Sn$_{Sb}$ (next to 1 Al and 3 In) in monoclinic In$_{2}$Al$_{3}$Sb$_{2}$As$_{3}$ (Cm) (substituted fraction x = 1/6) was studied in LDA (remark: doubtful: the moment doesn't fit the electron count, so bands are partly filled on this k-mesh), where its net spin magnetization integrated over the cell equals 0.680 μB and its largest atomic spin magnetic moment equals 0.165 μB.